First-principles data

formula & case & functional & remark & result \\
\hline
the gas-phase reaction AlH2F → AlF + H2 & - & ωB97M-V & the program warned about an electronic state & absolute value of the TS imaginary frequency 1780 cm⁻¹; shortest Al-H distance in the transition state (breaking bond) 1.554 Å; longest Al-H distance in the transition state (breaking bond) 1.854 Å; transition-state H–H distance for the bond being formed 1.365 Å \\
the gas-phase reaction TiCp(OMe)3 + H2O → Ti(OH)(OMe)3 + CpH & - & PBE0-D3(BJ) & - & magnitude of the imaginary frequency at the transition state 962 cm⁻¹; interatomic distance between oxygen and hydrogen in the transition state, for the bond that breaks 1.337 Å; interatomic distance between titanium and carbon in the transition state, for the bond that breaks 3.647 Å; r‡(C···H), forming 1.308 Å; r‡(Ti···O), forming 1.955 Å \\
the gas-phase reaction Ru(acac)3 → Ru(acac)2(CH3) + CH3C(O)CHCO & acac: acetylacetonate & ωB97M-V & a bond opens before this saddle, over an unknown barrier & absolute value of the TS imaginary frequency 124 cm⁻¹; C···C distance in the TS, breaking bond 2.327 Å; Ru-O separation at the saddle point for the dissociating bond 3.125 Å; d(Ru–C) at the transition state for the incipient bond 2.169 Å \\
the gas-phase reaction GaH2(SiH3) → GaH + SiH4 & - & PBE0-D3(BJ) & - & magnitude of the imaginary frequency at the transition state 432 cm⁻¹; interatomic distance between gallium and hydrogen in the transition state, for the bond that breaks 1.808 Å; interatomic distance between gallium and silicon in the transition state, for the bond that breaks 2.382 Å; r‡(Si···H), forming 1.821 Å \\